DFT results

Crystal & Symmetry & Case & Functional & Remark & Result \\
\hline
Cu8 Fe1(110) surface & I4/mmm & film thickness 10.7 Å & optB88-vdW & not the ground state & density of states within about 0.2 eV of the Fermi level 0.647 states/eV per atom; spin polarisation near the Fermi level -51.56 %; largest spin moment on one atom 2.667 μB \\
Mo4 Ta5 V1 & P4/mmm & - & WC & doubtful: it includes the strain energy of another functional's geometry & formation energy -0.15 eV/atom \\
ordered Cd0.75Hg0.25Se & Pmc21 & - & vdW-DF-cx & doubtful: it includes the strain energy of another functional's geometry & formation energy -0.42 eV/atom \\
HfZr2Rh2NiAl3 & Amm2 & (010) surface, 18.2 Å film & r2SCAN+rVV10 & - & surface energy 2.40 J/m2 \\